First-principles data

Task: estimate the PBE+D3(BJ) result for trigonal Ti2S3Se in P3m1 (biaxially strained by -1.6% in the (0001) plane).
Answer: density of states within about 0.2 eV of the Fermi level 0.272 states/eV per atom, energy relative to the unstrained cell 5.059 meV/atom and mean in-plane stress, positive in tension -2.544 GPa

Task: estimate the r2SCAN result for monoclinic HfW3Si5 in Cm.
Answer: density of states within about 0.2 eV of the Fermi level 0.334 states/eV per atom

Q: What does PBEsol give for trigonal Al3P2As in P-3m1 (biaxially strained by +3% in the (0001) plane)?
A: The density of states within about 0.2 eV of the Fermi level is 0.356 states/eV per atom, the energy relative to the unstrained cell is 14.37 meV/atom and the mean in-plane stress, positive in tension is 4.534 GPa.

Q: What does PBEsol give for cubic PdSi in P213?
A: The density of states within about 0.2 eV of the Fermi level is 0.322 states/eV per atom.

Task: estimate the PBE result for orthorhombic Sn3Ge3Si4 in Imm2.
Answer: density of states within about 0.2 eV of the Fermi level 0.082 states/eV per atom

Task: estimate the PBEsol result for trigonal Zr2TiN3 in P-3m1 (constrained to the HfZr2N3 lattice).
Answer: density of states within about 0.2 eV of the Fermi level 0.389 states/eV per atom

Q: What does rev-vdW-DF2 give for monoclinic Ga4Se3Te3 in C2/m?
A: The density of states within about 0.2 eV of the Fermi level is 0.321 states/eV per atom.

Q: What does PBEsol give for rhombohedral NiRuSi4 in R-3m?
A: The density of states within about 0.2 eV of the Fermi level is 0.352 states/eV per atom.